When the gas-phase reaction AsH2Me → AsH + CH4 is calculated with transition-state theory on r²SCAN-D4//PBE0-D3(BJ) (remark: not checked against measurements; the products need a change of spin), the log10 of the high-pressure rate constant in s⁻¹ (200 °C) is -9.0, the log10 of the high-pressure rate constant in s⁻¹ (300 °C) is -5.1 and the log10 of the high-pressure rate constant in s⁻¹ (400 °C) is -2.3. We ran r²SCAN+rVV10 on a full inhibitor layer of hexanethiol (bound by HexSH → C6H13S* + ½ H2) on bare copper(111) (supercell area 1.48 nm², surface density 6.1 molecules per nm²) and found that its mean length of the S-Cu bonds to the surface is 2.31 Å, its mean Bader charge of a molecule's largest adsorbed fragment is -0.42 e and its change in the cell's dipole moment from the uninhibited surface (positive if its positive end points outward) is 1.62 e Å. We ran LAK on r²SCAN geometries on an O atom (bonded to 1 In, 1 Ga and 1 Zn; 3.03 Å from the defect) at an O vacancy holding two H (charge 0; as two H on metals; the missing O was bonded to 2 Ga and 1 Zn; nearest metals Ga at 1.7 Å, Ga at 1.9 Å, Zn at 2.0 Å, Zn at 3.8 Å and In at 3.9 Å) in amorphous InGaZnO4 (remark: such values missed their lab check; a learned potential made the glass) and found that its quadrupole coupling C_Q of ¹⁷O is 4.29 MHz. We ran ωB97M-V/SMD//B3LYP-D4 on hydrolysis of the Si–N bond in the silicon nitride cluster model Si(NH2)2F-NHSiH3 by water in aqueous solution (no further explicit waters, etchant at 1 mol/L, associative path) (remark: this method missed its lab check) and found that its electronic energy of the reactant complex relative to the separated reactants is -18.0 kJ/mol, its electronic energy of the first transition state relative to the separated reactants (Si-O forms and H transfer) is 56.2 kJ/mol, its electronic energy of the first intermediate relative to the separated reactants (adduct) is -78.5 kJ/mol, its electronic energy of the second transition state relative to the separated reactants (H transfer) is 47.8 kJ/mol, its electronic energy of the second intermediate relative to the separated reactants (adduct) is -17.7 kJ/mol and its electronic energy of the third transition state relative to the separated reactants (Si-N breaks) is -6.6 kJ/mol. We ran r²SCAN + transition-state theory with r²SCAN vibrations on a native Zr interstitial in Al3Zr4 (P6/mmm) (remark: this method missed its lab check on diffusion in compounds; its lowest form is Zr on Al's site plus Al interstitial; a lower path may exist) and found that its log10 of the defect's own diffusion coefficient in cm²/s at 300 °C (in the basal plane) is -7.3. We ran rev-vdW-DF2 on the reaction dmbd* → CH3C(CH)C(CH2)CH3* + H* on Ru(10-15) (dmbd: 2,3-dimethylbutadiene) (remark: not checked against measurements) and found that its reaction energy (each species adsorbed separately) is 0.17 eV. We ran harmonic transition-state theory on optB88-vdW//rev-vdW-DF2 on the surface reaction IrCl(CO)3(ads) + AlH2(ads) → Ir(CO)3(ads) + AlH2Cl(ads) on Ir(111) (remark: the same calculation in rev-vdW-DF2 missed its lab check on barriers; a bond is so stretched that an adsorbate may be little more than its pieces) and found that its log10 of the forward rate constant in s⁻¹ (200 °C, per site at unit coverages) is 9.6, its log10 of the forward rate constant in s⁻¹ (300 °C, per site at unit coverages) is 10.2, its log10 of the forward rate constant in s⁻¹ (400 °C, per site at unit coverages) is 10.5 and its log10 of the backward rate constant in s⁻¹ (300 °C, per site at unit coverages) is -1.3. We ran r²SCAN+SOC + Boltzmann transport with a constant mean free path on Ga4Ca (I4/mmm) (r2SCAN-relaxed structure) (remark: the same calculation in r2SCAN missed its lab check; so anisotropic that a polycrystal's value can lie far from the mean) and found that its ordinary weak-field Hall coefficient at 295 K (negative if electron-like) (field along a) is 4.25 ×10⁻¹⁰ m³/C, its ordinary weak-field Hall coefficient at 295 K (negative if electron-like) (field along c) is 7.87 ×10⁻¹⁰ m³/C and its ordinary weak-field Hall coefficient at 295 K (negative if electron-like) (averaged over directions) is 5.46 ×10⁻¹⁰ m³/C. We ran LAK + Boltzmann transport on silicon-terminated MnP-type NiSi(001) with an atomically flat, uncontaminated surface (termination with the outermost layer 0.59 Å above the (Ni) layer beneath it, primitive surface unit cell) (remark: the same calculation in r2SCAN missed its lab check on pure metals; the bare face reconstructs in a wider cell) and found that its diffuseness 1 - p of electron scattering (share of drift momentum lost, 0 if specular) is 0.205, its added resistivity times thickness per surface of a thick film (averaged over current directions) is 3.68 μΩ cm nm, its added resistivity times thickness per surface of a thick film (current along [010]) is 6.40 μΩ cm nm, its added resistivity times thickness per surface of a thick film (current along [100]) is 0.91 μΩ cm nm, its diffuseness 1 - p of electron scattering (share of drift momentum lost, 0 if specular) (before relaxation) is 0.181 and its added resistivity times thickness per surface of a thick film (if it were fully diffuse) is 17.95 μΩ cm nm. We ran PBE0-D3(BJ)//ωB97X-D3(BJ) on gaseous SiI2 (name: diiodosilylene) (remark: not checked against measurements) and found that its vertical electron affinity is 1.59 eV, its adiabatic electron affinity is 1.86 eV and its anion vertical detachment energy is 1.94 eV. When W5 cluster adsorbed on clean GaN(10-10) (minimum-energy configuration found, non-reacted with the surface) is calculated with PBEsol (remark: the same calculation in r2SCAN+rVV10 missed its lab check; a larger cell may hold a lower, longer shape; rests on an intact structure that is metastable against reacting with the surface), the binding energy per atom against isolated adatoms (positive if bound) is 1.52 eV, the energy to detach one atom as an isolated adatom is 2.34 eV, the energy per atom relative to the bulk metal is 2.69 eV, the binding energy per atom against free atoms (positive if bound) is 6.45 eV and the energy to split into adsorbed clusters of 3 and 2 atoms is 2.95 eV. We ran LDA on wurtzite AlN co-doped with Ca (4.17% of cation sites) and Sn (4.17% of cation sites) (stress-free, Al44Ca2Sn2N48 SQS supercell, one configuration) (remark: the same calculation in r2SCAN+rVV10 missed its lab check) and found that its optical permittivity perpendicular to c is 4.65 and its optical permittivity along c is 4.87. We ran B2GP-PLYP-D3(BJ)//ωB97X-D3(BJ) on the gas-phase dissociative ionization e⁻ + Co(CO)(NO)(PF3) → Co(CO)(PF3)⁺ + NO + 2 e⁻ (remark: not checked against measurements) and found that its thermochemical threshold energy at 0 K is 8.34 eV. We ran rev-vdW-DF2//r²SCAN+rVV10 on the etch step (*O)3Si(CH3) + HF(g) + NH3(g) → (*O)2SiF(CH3) + *OH + NH3(g) (HF breaking the Si-O back bond, with NH3 as the proton's relay) on a-SiO2 with 4.1 Si-CH3 groups/nm² (Si center with bond distances of 1.61, 1.64 and 1.66 Å to O and 1.84 Å to C before reaction, 1.66 Å bond cleaved, 1.45 nm² simulation cell) (remark: not checked against measurements; one patch of a glass that a learned potential made; one site of one small amorphous model) and found that its co-adsorption energy of both molecules before reaction (negative if bound) is -1.20 eV and its reaction energy (from the separated reactants to the separated products, at the best site found) is -1.82 eV. When the reaction CH3C* → CH2C* + H* on Mo/N-terminated β-Mo2N(001) is calculated with r²SCAN+rVV10//rev-vdW-DF2 (remark: not checked against measurements), the reaction energy (each species adsorbed separately) is -0.18 eV. We ran RPBE//r²SCAN+rVV10 on AlN(10-10), with one F on each top Al and one H on each top N, after adsorbing 2.2 HF per nm² (lateral cell area of 0.93 nm²) (remark: a rebuilt layer, which a real surface needn't reach) and found that its shift of the vacuum level from the unmodified surface (against the potential deep in the slab) is -1.37 eV.